First-principles data

| compound | case | theory | remark | quadrupole coupling C_Q of ⁷¹Ga [MHz] |
|---|---|---|---|---|
| low-density non-crystalline InGaZnO4 (mass density 5.53 g/cm³) | Ga atom (bonded to 4 O; 3.53 Å from the defect) at an O vacancy holding one H (charge -1; as H on metal; the missing O was bonded to 1 In and 2 Ga; nearest metals Ga at 1.6 Å, In at 2.3 Å, Ga at 2.6 Å, Zn at 3.5 Å and Ga at 3.5 Å) | HSE06 on r2SCAN geometries | such values missed their lab check; a learned potential made the glass; metals trap two of the electrons, and in HSE06 such forms are almost never as stable as charge +1; includes a lasting rearrangement of the glass | 12.3 |